DFT results

Crystal & Space group & Functional & Result \\
\hline
Ta2Co5ZnB2 & P4/mbm & r2SCAN & average Bader charge of Ta 1.34 e; average Bader charge of Co -0.30 e; average Bader charge of Zn 0.08 e; average Bader charge of B -0.62 e \\
Y2CuAg & P4/mmm & r2SCAN & average Bader charge of Y 1.55 e; average Bader charge of Cu -1.47 e; average Bader charge of Ag -1.63 e \\
C6H16Cl2N2Pd & Cc & r²SCAN+rVV10 & average Bader charge of N -1.01 e; average Bader charge of H 0.06 e; average Bader charge of Pd 0.67 e; average Bader charge of C 0.26 e; average Bader charge of Cl -0.60 e \\
Bi2Ga2Au5 & P-1, no. 2 & r2SCAN & average Bader charge of Au -0.51 e; average Bader charge of Ga 0.72 e; average Bader charge of Bi 0.57 e \\
VZrB4 & Pbam, no. 55 & r2SCAN & average Bader charge of Zr 1.81 e; average Bader charge of V 1.09 e; average Bader charge of B -0.72 e \\
CsGd(CO3)2 & P-1 & r2SCAN & average Bader charge of Cs 0.90 e; average Bader charge of Gd 2.29 e; average Bader charge of C 2.35 e; average Bader charge of O -1.31 e \\
SnRu2U2 & P4/mbm, no. 127 & r2SCAN & average Bader charge of U 1.23 e; average Bader charge of Ru -1.08 e; average Bader charge of Sn -0.29 e \\
GaInRh2 & P4/mmm, no. 123 & r2SCAN & average Bader charge of Rh -0.67 e; average Bader charge of In 0.77 e; average Bader charge of Ga 0.57 e \\
CdS & R3m & r²SCAN+rVV10 & average Bader charge of Cd 0.93 e; average Bader charge of S -0.93 e \\
AlCsH5As3O12 & Cc, no. 9 & r2SCAN & average Bader charge of Cs 0.92 e; average Bader charge of Al 2.61 e; average Bader charge of H 0.65 e; average Bader charge of As 2.85 e; average Bader charge of O -1.28 e \\
InMnNb6 & Pm-3, no. 200 & r2SCAN & average Bader charge of Nb 0.23 e; average Bader charge of Mn -0.50 e; average Bader charge of In -0.90 e \\
Zn12Al17 & I-43m & r2SCAN & average Bader charge of Zn -0.65 e; average Bader charge of Al 0.46 e \\
Sn2Sc6C & Fm-3m, no. 225 & r2SCAN & average Bader charge of Sc 1.27 e; average Bader charge of Sn -2.37 e; average Bader charge of C -2.42 e \\
Ir3MnV2 & Cmmm, no. 65 & r2SCAN & average Bader charge of V 1.25 e; average Bader charge of Mn 0.78 e; average Bader charge of Ir -1.09 e \\
MnC2O4·2H2O & C2/c & r²SCAN+U+rVV10 & average Bader charge of Mn 1.60 e; average Bader charge of H 0.64 e; average Bader charge of C 1.75 e; average Bader charge of O -1.27 e \\
perovskite cadmium hafnate & - & r2SCAN & average Bader charge of Cd 1.32 e; average Bader charge of Hf 2.73 e; average Bader charge of O -1.35 e \\
UFr2Te3O12 & R-3m, no. 166 & r2SCAN & average Bader charge of Fr 0.92 e; average Bader charge of U 2.84 e; average Bader charge of Te 3.33 e; average Bader charge of O -1.22 e \\
gray As & R-3m & r²SCAN+rVV10 & average Bader charge of As 0.00 e \\
CsPoF6 & R-3m, no. 166 & r2SCAN & average Bader charge of Cs 0.96 e; average Bader charge of Po 3.05 e; average Bader charge of F -0.67 e \\
BaCa2Zn4 & Immm & r2SCAN & average Bader charge of Ba 1.16 e; average Bader charge of Ca 1.31 e; average Bader charge of Zn -0.95 e \\
NbTaTi & Fmm2, no. 42 & r2SCAN & average Bader charge of Ti 0.71 e; average Bader charge of Ta -0.44 e; average Bader charge of Nb -0.27 e \\
C13H7CdNO5 & P-1 & r²SCAN+rVV10 & average Bader charge of N -1.37 e; average Bader charge of H 0.11 e; average Bader charge of Cd 1.41 e; average Bader charge of C 0.42 e; average Bader charge of O -1.25 e \\
Sc12Ni6Ge & Im-3 & r2SCAN & average Bader charge of Sc 1.26 e; average Bader charge of Ni -1.95 e; average Bader charge of Ge -2.46 e \\
WTi2Ge6 & C222, no. 21 & r2SCAN & average Bader charge of Ti 1.28 e; average Bader charge of W 0.35 e; average Bader charge of Ge -0.49 e \\
Bi2Sn6Sr & C2/m, no. 12 & r²SCAN+rVV10 & average Bader charge of Sr 1.37 e; average Bader charge of Sn -0.14 e; average Bader charge of Bi -0.28 e \\
Au2BaF8 & I422, no. 97 & r2SCAN & average Bader charge of Ba 1.78 e; average Bader charge of Au 1.56 e; average Bader charge of F -0.61 e \\
ErPmLi2Se4 & P2/m, no. 10 & r2SCAN & average Bader charge of Li 0.91 e; average Bader charge of Pm 1.86 e; average Bader charge of Er 1.90 e; average Bader charge of Se -1.40 e \\
Er2Ni12P7 & P-6 & r2SCAN & average Bader charge of Er 1.65 e; average Bader charge of Ni 0.10 e; average Bader charge of P -0.65 e \\
GaFe4Ti & F-43m, no. 216 & r2SCAN & average Bader charge of Ti 1.32 e; average Bader charge of Fe -0.33 e; average Bader charge of Ga -0.01 e \\
Cs6SF4 & Cmcm, no. 63 & r²SCAN+rVV10 & average Bader charge of Cs 0.84 e; average Bader charge of S -1.47 e; average Bader charge of F -0.89 e \\
NiNdGe3 & Cmmm, no. 65 & r2SCAN & average Bader charge of Nd 1.50 e; average Bader charge of Ni -0.47 e; average Bader charge of Ge -0.34 e \\
Rh3Zn2MgO8 & R-3m, no. 166 & r2SCAN & average Bader charge of Mg 1.75 e; average Bader charge of Zn 1.34 e; average Bader charge of Rh 1.44 e; average Bader charge of O -1.09 e \\